With HSEsol, we obtain for Ag3Pt in Pm-3m (uniaxial ε_[111] = +3%, ε⊥ = 0) an average DOS within approximately ±0.2 eV of the Fermi level of 0.252 states/eV per atom, an average electron speed at the Fermi level of 10.78 10⁵ m/s, a strain energy Es of 9.070 meV per atom and a uniaxial stress (+ tensile, − compressive) of 6.022 GPa.
Calculations on Bi2Ni in C2/m (uniaxial strain ∥ [001]: +2.4%) with rev-vdW-DF2 yield a computed Eg of 0.0 eV.
Calculations on scheelite-type PbWO4 in I41/a with N12 yield a computed minimum direct band gap of 3.481 eV. Experiment gives it a band gap of 3.9 eV (scheelite).
With DFT-r2SCAN, we obtain for CdCu2GeS2Se2 in Fmm2 (remark: without LO-TO splitting) an ω_max(Γ) of 340 cm^-1.